Calculated properties

Formula; Space group; Theory; Result; experiment
orthorhombic B1 Cs1 O2; Cmc21; r2SCAN+rVV10; "volumetric mass density 4.09 g/cm³; energy relative to competing phases 40 meV/atom; cohesive energy 5.62 eV atom⁻¹"; B1 Cs1 O2 (cubic): density 3.7 g/cm³ (approximate)
orthorhombic La4 O4 Se3; Amm2; HSE06; net spin moment 0.0 μB per atom; -
monoclinic Cl2 N2 S3; P21; r2SCAN+D4; volume per atom 21 A^3/atom; -
monoclinic H6 Hg1 Si2; P21/c; r2SCAN+D4; enthalpy of formation 0.1 eV atom⁻¹; -